| compound | space group | functional | ΔHf [eV/atom] |
|---|---|---|---|
| Ti4IrAu intermetallic | P4/mmm | RPA@r2SCAN | -0.53 |